| Formula | Symmetry | Method | Hole mass (harmonic mean over directions) [m_e] |
|---|---|---|---|
| Mo2S3Se | P2/m | r²SCAN | 0.746 |